Simulation summary

[HSE06-D3(BJ)//r2SCAN+rVV10] F/NH-terminated β-Si3N4(0001) (6.0 F/nm², 6.0 NH/nm²), ligand transfer F* + Hhfac → hfac* + HF, which hands hfac to a top Si atom (originally bonded to 3 N and 1 F), periodic surface cell, 1.50 nm² in area (remark: not checked against measurements): ΔE_ads before reaction (negative if bound) = -0.51 eV, ΔE_rxn (separated reactants → adsorbed products, before desorption) = 0.45 eV, ΔE (separated reactants → separated products, most stable surface structure found) = 0.63 eV
[HSE06-D3(BJ)//r2SCAN+rVV10] (10-10) α-quartz SiO2 bearing 7.6 vicinal OH groups per nm², etch step (*O)3Si(OH) + H2O(g) → (*O)2Si(OH)2 + *OH (H2O breaking the Si-O back bond), simulation box with 1.31 nm² in-plane area (remark: not checked against measurements): ΔE_ads prior to reaction (< 0 when bound) = -0.63 eV, energy of reaction (infinitely separated reactants to product) = 0.15 eV, product energy relative to the separated reactants at the best site found = -0.02 eV
[RPBE//r2SCAN+rVV10] F/Si0.5Ge0.5(100)-(2×1) at a coverage of one F on each dimer atom, etch step (*GeF)(*Si)2SiF + HF(g) → (*Si)2SiF2 + *GeHF (HF breaking the Si-Ge dimer bond), reacting Si initially bonded to F (1.60 Å), Si (2.35 Å), Si (2.36 Å) and Ge (2.47 Å), breaking the 2.47 Å bond, cell area 1.22 nm² (remark: not checked against measurements; one random arrangement of the alloy): ΔE_ads prior to reaction (< 0 when bound) = -0.13 eV
[ωB97M-V//r2SCAN+rVV10] hydroxylated (111) surface of bixbyite-type In2O3, bearing 3.4 bridging OH groups per square nanometre, reaction OH* + phenol → OPh* + H2O (surface group's replacement), slab model with a 1.78 nm² lateral cell (remark: not checked against measurements): adsorption energy of the reactant before it reacts (negative values mean binding) = -1.56 eV, overall reaction energy at the best site found, separated reactants to separated products = -0.80 eV
[r2SCAN+rVV10] clean Si(001)-(2×1) surface, reaction Si4H10(g) → Si2H5* + Si2H5* (dissociative adsorption; the two halves go to the two atoms of one dimer) at whichever two nearby dimer atoms give the lowest path (bare Si and bare Si), slab model with a 2.36 nm² lateral cell (remark: not checked against measurements): adsorption energy of the reactant before it reacts (negative values mean binding) = -0.98 eV, E_rxn (product vs. separated reactants) = -2.90 eV, energy of the product at the best site found, relative to the separated reactants = -2.96 eV
[HSE06-D3(BJ)//r2SCAN+rVV10 with a CCSD(T) cluster correction] (2×1)-reconstructed Ge(100) surface with one OH/H pair on every dimer and all OH on the same side of the row, etch step (*Ge)2(*GeH)Ge(OH) + HCl(g) → (*Ge)2(*GeH)GeCl + H2O(g) (HCl replacing OH), at the Ge that loses its 1.80 Å bond, starting from O at 1.80 Å and Ge at 2.44, 2.45, 2.52 Å, 1.28 nm² surface cell (remark: not checked against measurements; a proton is already shared or passed in the adsorbed state): ΔE_ads prior to reaction (< 0 when bound) = -0.56 eV
[rev-vdW-DF2//r2SCAN+rVV10] unpassivated Al(111) surface, reaction H2 → H* + H* (dissociative adsorption), slab model with a 1.10 nm² lateral cell (remark: not checked against measurements): adsorption energy of the reactant before it reacts (negative values mean binding) = -0.04 eV, E_rxn (product vs. separated reactants) = 0.43 eV
[r2SCAN+rVV10] InF3(01-12), ligand transfer F* + HCOOH → HCOO* + HF, which hands HCOO to a top In atom (originally bonded to 6 F), periodic surface cell, 1.17 nm² in area (remark: not checked against measurements): ΔE_ads before reaction (negative if bound) = -1.19 eV, ΔE_rxn (separated reactants → adsorbed products, before desorption) = -0.45 eV, ΔE (separated reactants → separated products, most stable surface structure found) = -0.64 eV
[r2SCAN+rVV10] amorphous HfO2 at zero adsorbate coverage, etch step COF2(g) → COF (on 1 Hf and 1 O) + F (on 2 Hf), with the surface's O-Hf formed, and Hf-O and O-Hf parted (COF2 breaking its C-F bond), periodic surface cell, 1.19 nm² in area (remark: not checked against measurements; one patch of a glass that a learned potential made): ΔE_ads before reaction (negative if bound) = -1.18 eV, product energy with respect to the separated reactants = -2.99 eV
[r2SCAN+rVV10] otherwise bare GaAs(110), reaction AsH2C(CH3)3(g) + CH3* → AsHC(CH3)3* + CH4(g) (exchange with a surface group; the molecule's H atom bonds to the surface group's C atom, and the rest of the molecule stays on the surface) at a surface Ga atom, neighbouring As atom carrying H, lateral cell area 1.35 nm² (remark: not checked against measurements): adsorption energy of the reactant before it reacts (negative values mean binding) = -1.10 eV, reaction energy after desorption of the gaseous product, relative to the separated reactants = -0.90 eV, overall reaction energy at the best site found, separated reactants to separated products = -0.98 eV, ΔE_rxn from the separated reactants to the adsorbed products, prior to desorption = -1.11 eV, energy cost of desorbing the gaseous product from the surface = 0.21 eV
[rev-vdW-DF2//r2SCAN+rVV10] otherwise clean InAs(001)-β2(2×4) surface, reaction H2(g) + Cl* → H* + HCl(g) (exchange with a surface group; the molecule's H atom bonds to the surface group's Cl atom, and the rest of the molecule stays on the surface) at a surface In atom at the trench's edge, neighbouring As atom carrying H, lateral cell area 2.96 nm² (remark: not checked against measurements): adsorption energy of the reactant before it reacts (negative values mean binding) = -0.07 eV, reaction energy after desorption of the gaseous product, relative to the separated reactants = 1.22 eV, ΔE_rxn from the separated reactants to the adsorbed products, prior to desorption = 0.93 eV, energy cost of desorbing the gaseous product from the surface = 0.28 eV
[r2SCAN+rVV10] AlN(11-20), otherwise clean, reaction NH3(g) + Cl* → NH2* + HCl(g) (exchange with a surface group; the molecule's H atom bonds to the surface group's Cl atom, and the rest of the molecule stays on the surface) at a surface Al atom, one N neighbour carrying H, 1.07 nm² slab cell (remark: not checked against measurements): ΔE_ads of the pre-reaction complex (negative when bound) = -1.86 eV, ΔE from infinitely separated reactants to infinitely separated products = 0.95 eV